Ag₂HgSnTe₃S (space group Cm, No. 8) by r2SCAN+rVV10 → theoretical density 6.44 g cm⁻³, energy relative to competing phases 46 meV/atom, cohesive energy Ec 2.81 eV atom⁻¹
Mn-Pd-Al compound MnPd₄Al₃ (space group R3̄m, No. 166) by DFT-r2SCAN → theoretical density 8.10 g cm⁻³, energy relative to competing phases 19 meV/atom, cohesive energy Ec 4.61 eV atom⁻¹, DOS at EF 0.32 per eV per atom
NaAsO₂NH (space group R3̄, No. 148) by DFT-r2SCAN → theoretical density 3.17 g cm⁻³, energy relative to competing phases 152 meV/atom, cohesive energy Ec 3.81 eV atom⁻¹
Ni3P (space group I-4) by DFT-r2SCAN → theoretical density 8.08 g cm⁻³, energy relative to competing phases -16 meV/atom, cohesive energy Ec 4.77 eV atom⁻¹, DOS at EF 0.54 per eV per atom [measured: density 7.66 g/cm³ (X-ray)]
langasite-type STGS by DFT-r2SCAN → theoretical density 5.10 g cm⁻³, energy relative to competing phases -20 meV/atom, cohesive energy Ec 5.98 eV atom⁻¹ [measured: density 5.12 g/cm³ (langasite type, single crystal, 298 K)]
hafnium niobium carbide (HfNb₂C₂) (space group R3̄m, No. 166) by DFT-r2SCAN → theoretical density 9.58 g cm⁻³, energy relative to competing phases 6 meV/atom, cohesive energy Ec 7.68 eV atom⁻¹, DOS at EF 0.22 per eV per atom
yttrium indium telluride (YInTe₂) (space group R3̄m, No. 166) by r2SCAN+rVV10 → theoretical density 5.73 g cm⁻³, energy relative to competing phases 19 meV/atom, cohesive energy Ec 4.14 eV atom⁻¹
Hg₂SiTe₄ (space group I4̄, No. 82) by r2SCAN+rVV10 → theoretical density 6.94 g cm⁻³, energy relative to competing phases -18 meV/atom, cohesive energy Ec 2.46 eV atom⁻¹
CdGeN2 (space group Pna21) by r2SCAN+rVV10 → theoretical density 6.80 g cm⁻³, energy relative to competing phases -26 meV/atom, cohesive energy Ec 3.91 eV atom⁻¹
ZrTi5C3 (space group C2/m) by DFT-r2SCAN → theoretical density 4.88 g cm⁻³, energy relative to competing phases 71 meV/atom, cohesive energy Ec 6.45 eV atom⁻¹, DOS at EF 0.60 per eV per atom
Ca-Zn-Bi compound CaZnBi₂ (space group P4/nmm, No. 129) by DFT-r2SCAN → theoretical density 7.83 g cm⁻³, cohesive energy Ec 2.49 eV atom⁻¹, DOS at EF 0.20 per eV per atom
cesium gold tin sulfide (CsAuSnS₃) (space group P4/mcc, No. 124) by r2SCAN+rVV10 → theoretical density 5.10 g cm⁻³, energy relative to competing phases 23 meV/atom, cohesive energy Ec 3.59 eV atom⁻¹
indium tungsten molybdenum oxide (In₁₇WMo₃O₃₆) (space group P1, No. 1) by DFT-r2SCAN → theoretical density 7.16 g cm⁻³, energy relative to competing phases 55 meV/atom, cohesive energy Ec 4.82 eV atom⁻¹
Ti-Tc-Co compound Ti₂TcCo (space group Fm3̄m, No. 225) by DFT-r2SCAN → theoretical density 7.54 g cm⁻³, energy relative to competing phases -38 meV/atom, cohesive energy Ec 5.60 eV atom⁻¹, DOS at EF 0.32 per eV per atom
PbTi3O7 (space group P21/m) by DFT-r2SCAN → theoretical density 5.74 g cm⁻³, energy relative to competing phases -8 meV/atom, cohesive energy Ec 6.32 eV atom⁻¹ [measured: density 5790 kg/m³ (monoclinic)]
barium niobium oxide (Ba₉Nb₁₀O₃₀) (space group P1̄, No. 2) by DFT-r2SCAN → theoretical density 6.46 g cm⁻³, energy relative to competing phases -2 meV/atom, cohesive energy Ec 6.55 eV atom⁻¹, DOS at EF 0.24 per eV per atom
BeGeSb₂ (space group I4̄2d, No. 122) by DFT-r2SCAN → theoretical density 5.32 g cm⁻³, energy relative to competing phases 9 meV/atom, cohesive energy Ec 3.19 eV atom⁻¹
K-Ni-In compound KNi₂In₉ (space group P6/mmm, No. 191) by r2SCAN+rVV10 → theoretical density 7.01 g cm⁻³, energy relative to competing phases 12 meV/atom, cohesive energy Ec 3.07 eV atom⁻¹, DOS at EF 0.30 per eV per atom
CoAl2 (space group Fm-3m) by DFT-r2SCAN → theoretical density 4.25 g cm⁻³, energy relative to competing phases 253 meV/atom, cohesive energy Ec 4.15 eV atom⁻¹, DOS at EF 0.62 per eV per atom
RbCuPdSe5 (space group P21/m) by DFT-r2SCAN → theoretical density 5.20 g cm⁻³, energy relative to competing phases -15 meV/atom, cohesive energy Ec 3.18 eV atom⁻¹
barium hafnium tungsten oxide (Ba₁₆Hf₇WO₃₂) (space group P4/mmm, No. 123) by DFT-PBEsol → theoretical density 7.55 g cm⁻³, energy relative to competing phases 23 meV/atom
potassium thallium tin selenide (KTlSnSe₅) (space group I4/mcm, No. 140) by r2SCAN+rVV10 → theoretical density 5.71 g cm⁻³, energy relative to competing phases 14 meV/atom, cohesive energy Ec 3.08 eV atom⁻¹
lanthanum platinum oxide (La₂Pt₂O₇) (space group Fd3̄m, No. 227) by DFT-r2SCAN → theoretical density 8.85 g cm⁻³, energy relative to competing phases 1 meV/atom, cohesive energy Ec 5.68 eV atom⁻¹
CaFe2O4-type strontium indate by DFT-r2SCAN → theoretical density 6.81 g cm⁻³, energy relative to competing phases -65 meV/atom, cohesive energy Ec 4.79 eV atom⁻¹
SbO(AsO₄) (space group P2₁2₁2₁, No. 19) by DFT-r2SCAN → theoretical density 4.61 g cm⁻³, energy relative to competing phases -77 meV/atom, cohesive energy Ec 4.19 eV atom⁻¹
Nb15C8Sb (space group Cm) by DFT-r2SCAN → theoretical density 7.82 g cm⁻³, energy relative to competing phases 150 meV/atom, cohesive energy Ec 7.12 eV atom⁻¹, DOS at EF 0.29 per eV per atom
iron aluminum silicide (Fe₄Al₃Si) (space group Im3̄m, No. 229), no spin by DFT-r2SCAN → theoretical density 6.23 g cm⁻³, cohesive energy Ec 4.42 eV atom⁻¹, DOS at EF 1.125 per eV per atom
L12 TiZn3 (space group Pm-3m) by DFT-r2SCAN → theoretical density 6.92 g cm⁻³, energy relative to competing phases 1 meV/atom, cohesive energy Ec 2.49 eV atom⁻¹, DOS at EF 0.62 per eV per atom
Pd-Ag-Zn compound Pd₂Ag₄Zn (space group I4/mmm, No. 139) by DFT-r2SCAN → theoretical density 10.54 g cm⁻³, energy relative to competing phases -1 meV/atom, cohesive energy Ec 3.24 eV atom⁻¹, DOS at EF 0.24 per eV per atom
Ti-Zn-Al compound TiZn₂Al (space group P4/mmm, No. 123) by DFT-r2SCAN → theoretical density 5.79 g cm⁻³, energy relative to competing phases -13 meV/atom, cohesive energy Ec 3.16 eV atom⁻¹, DOS at EF 0.35 per eV per atom
Cs-Ag-Sn compound CsAgSn₃ (space group I4mm, No. 107) by r2SCAN+rVV10 → theoretical density 6.60 g cm⁻³, energy relative to competing phases 50 meV/atom, cohesive energy Ec 3.04 eV atom⁻¹, DOS at EF 0.44 per eV per atom
Hf₃C₂O (space group C2/m, No. 12) by r2SCAN+rVV10 → theoretical density 13.04 g cm⁻³, energy relative to competing phases 38 meV/atom, cohesive energy Ec 8.11 eV atom⁻¹, DOS at EF 0.24 per eV per atom